ZnSiBiSb (R3m), (0001) surface | r2SCAN+rVV10 | surface energy per unit area 0.44 J/m^2
(113)-oriented Cu2Te3 surface (C2/m) | optB86b-vdW | electron work function 4.93 eV
RhAuTe4 (P2/m) | r2SCAN+rVV10 | cell volume per atom 26.5 Å^3/atom
Ga2Pt3Tm (P6_3/mmc) | DFT (r2SCAN) | cell volume per atom 16.8 Å^3/atom
Pd6Ca2Sb (Fm-3m) | DFT (r2SCAN) | formation enthalpy -0.63 eV/atom
dolomite CaMg(CO3)2 (R-3) | hybrid DFT (HSE06) | theoretical lowest direct bandgap 7.69 eV
SrY15Au16 (Fm-3m) | DFT (r2SCAN) | calculated density 10.19 g/cm3 | formation energy ΔEcp relative to the most competing phases 46 meV atom⁻¹ | cohesive energy Ec 4.60 eV/atom | density of states at the Fermi level 0.52 per eV per atom
(110)-oriented RuTa4 surface (I4/m) | r2SCAN+rVV10 | surface energy per unit area 3.24 J/m^2
M'-lutetium tantalate, substitutional ruthenium impurity at the tantalum site | the study of a defect (r2SCAN, against HSE06's band edges) | defect formation energy (DFE) with EF at the center of the band gap, under defect-favoring growth conditions 0.61 eV
Pd5Cu2Sb (I4/mmm) | DFT (r2SCAN) | modulus of rigidity 48 GPa | Young modulus 131 GPa
Ag2BeSnS4 (I-42m) | DFT (r2SCAN) | cell volume per atom 21.1 Å^3/atom
(010)-oriented Y3Ge4 surface (Cmcm) | DFT (r2SCAN) | r2SCAN energy change on adsorption of H2 without dissociation -0.21 eV